Simulation summary

The band of the O-H stretch of weakly hydrogen-bonded OH bonded to Si (mixed with the O-H stretch of hydrogen-bonded OH bonded to Si; one mode per cell) at the reacting site before the step O-H* + O-Si(nPr)Cl2* → (O)2Si(nPr)Cl* + HCl (earlier: Si(nPr)Cl3 binds at O-H and loses Cl as HCl) on amorphous SiO2 with 4.1 OH per nm² (1.5 nm² cell) was studied in r²SCAN+rVV10 (remark: such values missed their lab check in r2SCAN+rVV10; one small patch, and a learned potential made the glass), where its harmonic wavenumber equals 3720 cm-1 and its harmonic wavenumber with D in place of H equals 2709 cm-1. Zr on Mg's site in MgZnO2 in Pmc21 (an ordered alloy, with the pure elements as reservoirs) was studied in r²SCAN with HSE06 band edges (remark: an unsure finite-size correction; not checked against measurements), where its formation energy with Fermi level in mid gap equals -2.62 eV and its most stable charge with Fermi level in mid gap equals 2 e. Within ωB97M-V/SMD//B3LYP-D4, the aqueous reaction GeF3-NHGe(OH)3 + F⁻ (Ge–N cleavage, cluster model of an oxidized Ge nitride surface) (associative alternative to the lowest reaction path identified, at 1 M etchant with 3 more explicit waters) (remark: this method missed its lab check) is found to have a Gibbs energy barrier at 25 °C (largest rise from the reactants or any minimum reached first) of 48.9 kJ/mol. interstitial B at the Σ9 (221)[1-10] symmetric tilt grain boundary in CsCl-type NiAl (0 K tensile test normal to the grain boundary with no lateral cell relaxation, one B atom for every 0.25 nm² of boundary, 56-site bicrystal model measuring 4.0 Å in its narrowest direction with a boundary every 14 Å) was studied in r2SCAN (remark: not checked against measurements; a lower structure of the boundary may exist; the boundary with B gave way in part first, so it may depend much on the loading steps), where its change in the ideal tensile strength from the clean boundary's equals -17.6 %.